Calculated properties

Calculations on CdHg4Se2Te3 [I-4m2, tetragonal] with MACE-MPA-0 (machine-learned potential) yield a volume per atom of 34.6 Å^3/atom.

Calculations on intermetallic TaNb4Ru5 [P4/m, tetragonal] with HSE yield a computed band-gap energy of 0.00 eV.

With HISS, we obtain for the intermetallic Ti5Ni7 (10-10) surface [P-3m1, trigonal] (d_slab = 8.2 Å) a density of states N(E) averaged over approximately EF ± 0.2 eV of 0.583 states/eV per atom.

Calculations on ZrTa2Si2 (zirconium tantalum silicide) [P4/mbm, tetragonal] with r2SCAN+D3(BJ)-ATM+SOC yield a computed band-gap energy of 0.00 eV.

Calculations on the (100) surface of Cs4TeHI [I4mm] (5.6 Å film) with GGA-PBEsol yield an ionization potential of 2.90 eV.

Calculations on Bi replacing Co (BiCo) in double perovskite CoLa2O6Pt (site fraction 1/4) with r2SCAN+rVV10 yield a total spin magnetic moment of the cell of 8 Bohr magnetons and a maximum atom-resolved spin moment of 2.561 Bohr magnetons.

With GGA-PBEsol, we obtain for a (001)-oriented slab of intermetallic Pd4Ni (parent-cubic {100} orientation, thickness of about 9 Å, with replacement of the outermost palladium by platinum) a density of states N(E) averaged over approximately EF ± 0.2 eV of 1.745 states/eV per atom, a spin polarization ratio near the Fermi energy of -27.44 % and a maximum atom-resolved spin moment of 0.888 Bohr magnetons.

Calculations on Sc2Ir5P2 [P4/mmm] with HSE yield a density of states N(E) averaged over approximately EF ± 0.4 eV of 0.247 states/eV per atom.

With WC, we obtain for CdGe2O6Zn [R3, rhombohedral] a computed band-gap energy of 1.27 eV.

Calculations on In substituting for Se in plumboselite (Pb3SeO5) [Cmc21] (1 in 4) with optB88-vdW yield a total spin magnetic moment of the cell of 0.999 Bohr magnetons and a maximum atom-resolved spin moment of 0.236 Bohr magnetons.

Calculations on the Heusler AlCo2Nb (1 1 0) surface [Fm-3m, cubic] (d_slab = 8.3 Å) with GGA-PBEsol yield an electron work function of 4.53 eV.

With r2SCAN+rVV10, we obtain for a neutral Co vacancy defect (VCo) (site 1 of 3) in intermetallic Ru2RhCo3Al6 [Pm, monoclinic] (36-atom cell, chemical potentials of the pure elements) (remark: doubtful: it includes the strain energy of another functional's geometry) an E_form of 1.53 eV.